Calculations on the Ti$_\text{Si}$–Mg$_\text{Si}$ complex in 4H-SiC in P6$_{3}$mc (4H polytype, charge 0, spin 1, on the quasi-cubic site of Si and the quasi-cubic site of Si, about C1 symmetry, nucleus: Si with 4 C at 1.84 to 1.88 Å, 3.78 Å from the atom with the most spin) with r2SCAN on HSE06 geometries (remark: the ground state is unsure; the isotropic part lacks core polarization) yield an isotropic HFCC of ²⁹Si of 12.8 MHz and a ²⁹Si dipolar hyperfine coupling T (A∥ = a$_{iso}$ + 2T) of 0.34 MHz.

Calculations on the Ni$_\text{i}$–Zn$_\text{Si}$ complex in diamond cubic Si (charge 0, spin 1, about C3v symmetry, nucleus: Si with 4 Si at 2.34 to 2.36 Å, 4.92 Å from the atom with the most spin, mean of 3 alike) with HSE06 (remark: the ground state is unsure; the isotropic part lacks core polarization) yield an isotropic HFCC of ²⁹Si of -7.58 MHz and a ²⁹Si dipolar hyperfine coupling T (A∥ = a$_{iso}$ + 2T) of -1.66 MHz.